[PET-OMat-S (machine-learned potential)] W3Pd intermetallic in Pm-3n: shear modulus (Hill average) = 50.02 GPa, Young's modulus (Hill average) = 141.0 GPa, elastic constant C11 = 498.7 GPa, elastic constant C12 = 139.8 GPa, elastic constant C44 = 12.90 GPa, Poisson's ratio (Hill average) = 0.409
[PET-MAD-S 1.6+D3(BJ) (machine-learned potential)] lithium silver bismuth bromide (Li2AgBiBr6) in R3: shear modulus (Hill average) = 9.03 GPa, Young's modulus (Hill average) = 24.30 GPa, elastic constant C11 = 39.84 GPa, elastic constant C12 = 21.06 GPa, elastic constant C13 = 19.16 GPa, elastic constant C33 = 38.75 GPa
[PET-MAD-S 1.6 (machine-learned potential)] AgY2AsTe2 in I-4m2: shear modulus (Hill average) = 6.57 GPa, Young's modulus (Hill average) = 18.73 GPa, elastic constant C11 = 58.60 GPa, elastic constant C12 = 33.26 GPa, elastic constant C13 = 39.66 GPa, elastic constant C33 = 43.53 GPa
[PET-OMAD-S (machine-learned potential)] HfV2Al4 intermetallic in I4/mmm: shear modulus (Hill average) = 81.93 GPa, Young's modulus (Hill average) = 201.2 GPa, elastic constant C11 = 220.9 GPa, elastic constant C12 = 96.71 GPa, elastic constant C13 = 64.43 GPa, elastic constant C33 = 219.8 GPa